First-principles data

Crystal & Symmetry & System & Functional & E_f [eV per atom] \\
\hline
Ca₄MgAl₁₀C₁₀ & C2/m & - & DFT (r2SCAN) & -0.31 \\
HfZrCo₂Sb₂ & P4̄m2 & - & DFT (r2SCAN) & -0.73 \\
CsSb₃O₈ & P3̄m1 & - & DFT (r2SCAN) & -1.48 \\
CaSn₂O₅ & Cmcm & - & hybrid DFT (HSE06) & -1.99 \\
La₂PdO₄ & Cmce & non-spin-polarized & DFT (r2SCAN) & -2.84 \\
In₃GaSe₄ & P3m1 & - & DFT (r2SCAN) & -0.66 \\
LaPd₂Cd₃ & P6/mmm & - & DFT (r2SCAN) & -0.53 \\
Zn(NH₂)Cl & I4mm & - & DFT (r2SCAN) & -0.72 \\
NaAlSi₅ & Cmc2₁ & - & r2SCAN+rVV10 & 0.00 \\
HgZnBe₂Te₄ & I4̄ & - & r2SCAN+rVV10 & -0.39 \\
Cs2Nd2(SeO3)(TeO3)I4 & P1 & - & hybrid DFT (HSE06) & -1.81 \\
V₁₃O₁₆ & Cm & - & DFT (r2SCAN) & -2.39 \\